## h-boron nitride, V(B)-N(B), at the measured lattice, charge 0, spin 1/2, about Cs symmetry, nucleus: B with 3 N at 1.40 to 1.46 Å, 2.84 Å from the atom with the most spin
HSE06 hybrid DFT results
C_Q(¹¹B): 3.71 MHz
η_EFG: 0.29
spin density integrated over the atom's Voronoi cell: -0.004 electrons
spin-up minus spin-down s occupation in the atom's PAW sphere: -0.002 electrons
l = 1 component of the spin population in the atom's PAW sphere: -0.007 electrons